Simulation summary

Na2NpO7Te [Ama2, orthorhombic] by r²SCAN → formation energy from the elements -2.15 eV per atom